DFT results

Formula & System & Functional & Remark & Result \\
\hline
amorphous Ru45Al30C25 & melt-quenched, atoms at rest & PBEsol + Kubo-Greenwood & the same calculation in r2SCAN missed its lab check on glasses; some light atoms bonded to each other; a learned potential made the glass & residual resistivity 265 μΩ cm \\
monoclinic Ga$_{2}$O$_{3}$ & technetium on the gallium site, charge +3, spin 1/2, on the Ga site with 4 O at a mean 1.84 Å, about Cs symmetry, nucleus: Ga with 4 O at 1.81 to 1.97 Å, 3.16 Å from the atom with the most spin, mean of 2 alike & HSE06 hybrid DFT & the isotropic part lacks core polarization & isotropic ⁶⁹Ga hyperfine coupling a 29.9 MHz; axial ⁶⁹Ga hyperfine coupling b (A∥ = a + 2b) 4.20 MHz \\